PET-OMat-S (machine-learned potential) predicts that orthorhombic Zr3Ni4Si4 in Immm, No. 71 has a K0 of 166 GPa.
r2SCAN predicts that a Ca_Ba center (14-fold site) in orthorhombic Ba5SnGe2 in Fmmm, No. 69 (1 in 20) has an average DOS within approximately ±0.4 eV of the Fermi level of 0.391 states/eV per atom.